orthorhombic Rb$_{2}$PdCl$_{2}$FBr [Amm2]
functional: HSE06
remark: doubtful: the cell and its end members may not have kept one structure
mixing enthalpy with respect to Amm2 Rb$_{2}$PdF$_{3}$Br and Amm2 Rb$_{2}$PdCl$_{3}$Br: 12.72 meV per atom